The V$_\text{Zn}$-Ga$_\text{Zn}$ associate in B4 zinc(II) oxide (defect charge of -1) was studied in r2SCAN (remark: such values missed their lab check, which had only other elements), where its initial-state Zn 2p binding-energy shift from the perfect crystal (mean over 4 atoms 2.8 Å from the defect's centre) equals -0.43 eV, its initial-state Zn 2p binding-energy shift from the perfect crystal (one atom 4.0 Å from the defect's centre) equals -0.63 eV, its initial-state Zn 2p binding-energy shift from the perfect crystal (mean over 2 atoms 4.2 Å from the defect's centre) equals -0.67 eV and its initial-state Zn 2p binding-energy shift from the perfect crystal (mean over 2 atoms 4.6 Å from the defect's centre) equals -0.66 eV.